formula & method & remark & adsorption energy at the most stable site, relative to the isolated atom (positive = bound) [eV] & penetration transition-state energy vs. free atom [eV] \\
\hline
one Cr atom on free-standing pristine monolayer 1H-MoS2, at 4% biaxial tension & HSE06+rVV10 on r²SCAN+rVV10 geometries & the same calculation in r2SCAN+rVV10 missed its lab check & 1.88 & 0.06 \\